Calculated properties

At the PBEsol level, Ti₂NiPd (Cmmm) shows a bulk modulus of 174 GPa. At the PBEsol level, Mg₂Sc₃Pd₄ (P3̄m1) shows a bulk modulus of 95 GPa. According to SevenNet-0 (machine-learned potential), Ba₈SrCa₃N₄Bi₄ (I4/mmm) has a bulk modulus of 41 GPa. At the PBEsol level, Co4Ni (I4/m) shows a bulk modulus of 240 GPa. At the PBEsol level, Cu₃AgZn₂Si₂S₈ (C2) shows a bulk modulus of 86 GPa. According to PBEsol, Ba₂CN₂Br₂ (C2/m) has a bulk modulus of 37 GPa. According to r2SCAN, HfZr₅C₃O₂ (Cm) has a bulk modulus of 194 GPa. According to MACE-MPA-0 (machine-learned potential), IrRh2Co4Ni (I4/mmm) has a bulk modulus of 234 GPa. According to MACE-MPA-0 (machine-learned potential), Sr₅Au₄Ge (P4/mmm) has a bulk modulus of 34 GPa. According to PBEsol, VMoPt₁₂Pd₂ (I4/mmm) has a bulk modulus of 278 GPa. At the PET-OMat-S+D3(BJ) (machine-learned potential) level, Zr₂TiS₄Se₂ (Cm) shows a bulk modulus of 40 GPa. At the PBEsol level, Ga₄B₂As₅Sb (P3m1) shows a bulk modulus of 78 GPa.